We ran PBEsol on MgHgS2 (Pmn21) (remark: without LO-TO splitting) and found that its highest zone-center phonon is 343 cm-1. When Ti2HfN (#65) is calculated with PET-OMAD-S (machine-learned potential) (remark: without LO-TO splitting), the highest zone-center phonon is 604 cm-1.